Task: estimate the scalar-relativistic PBE0 result for an isolated neutral Co–Hg atom pair (most stable electronic state found, E = 0 for the dissociated atoms) (remark: not checked against measurements).
Answer: E<sub>int</sub> at R = 1.4 Å 32.38 eV, E<sub>int</sub> at R = 1.5 Å 21.44 eV, E<sub>int</sub> at R = 1.6 Å 13.96 eV, E<sub>int</sub> at R = 1.8 Å 5.620 eV, E<sub>int</sub> at R = 2 Å 1.982 eV and E<sub>int</sub> at R = 2.2 Å 0.501 eV